[r2SCAN with HSE06 band edges] 3C-SiC [F-43m], vanadium-for-C substitution (remark: a further charge may be stable; this method missed its lab check): q_max (stable charge states) = 3 e, minimum stable charge q_min = 0.00 e
[DFT-r2SCAN] baddeleyite-type HfO2, Re_Hf, μ_tot(q = -3) = 0 μB, μ_tot(q = -4) = 1 μB, q = -3 in a metastable atomic configuration (remark: one charge is never the lowest (negative U); a lower electronic state was found; such barriers missed their lab check, and real ones can be far lower): electron capture barrier E_b (classical, CCD, initial charge state q = -3) = 0.01 eV, Marcus barrier for electron capture in charge state -3 = 0.01 eV
[r2SCAN+rVV10] Si40C44H60 model of a-SiC:H at 42 at% H, reaction Si-H + HF → Si-F + H2 of one molecule with one Si-H bond, at one 1.5 Å bond picked for a low product, with the attacked Si bonded to 1 H and 3 C, and the leaving H to 1 Si, in the product (remark: the glass is a bond-switching model): separation between the Si under attack and the incoming molecule's F = 1.64 Å
[optB88-vdW//rev-vdW-DF2] H atom transfer from adsorbed NH2 to the Si-terminated NbSi2(10-12) surface, leaving NH* (remark: not checked against measurements; the surface itself rearranges): ΔE_rxn (species adsorbed separately) = -0.27 eV